Task: estimate the HSE06 result for the (100) facet of Ag₂SrTe₂ in I4/mmm (film 8.4 angstroms in thickness) (remark: doubtful: it includes the strain energy of another functional's geometry).
Answer: surface energy 0.51 J/m²

Q: What does PBEsol+DMFT give for the (001) facet of SnMnCs₂Te₄ in Fddd (film 12.7 angstroms in thickness)?
A: The largest lasting moment of a d shell in the paramagnet is 4.763 μB and the largest instantaneous moment of a d shell is 4.789 μB.